First-principles data

HfO₂ (hafnia) [Pca2₁, no. 29], hydrogen–carbon defect pair (Hᵢ–C(O)), charge +1, at a 3-fold site of O, C1 symmetry, local vibrational mode: the 3rd highest of 4, a bend or wag of H across its bond to C by HSE06 at r2SCAN's lattice => harmonic vibrational wavenumber 898 cm⁻¹
(CH₃)₂NNH₂* → CH₃N(CH₂)NH₂* + H* step on ruthenium(0001) carrying 1.9 preadsorbed 1,3-cyclohexadiene (chd) molecules per nm², 1.59 nm² cell, chd: 1,3-cyclohexadiene by rev-vdW-DF2 (remark: this method missed its lab check on clean surfaces' barriers; the clean surface's cell may differ in width) => coverage-induced shift of the transition-state energy from its clean-surface value, both relative to the gas phase 0.51 eV